Computed values

Within r2SCAN+rVV10, the reaction Fe(CO)5 → Fe(CO)4* + CO (neutral ligand's displacement) on β-Si3N4(0001) terminated with 6.0 NH2 and 6.0 NH groups per nm² (1.50 nm² cell) is found to have a transition-state interatomic distance of the Fe–N bond made in the reaction of 2.59 Å, a transition-state interatomic distance of the Fe–C bond broken in the reaction of 2.35 Å and a lower bound on the imaginary vibrational wavenumber of the transition state of 194 cm⁻¹.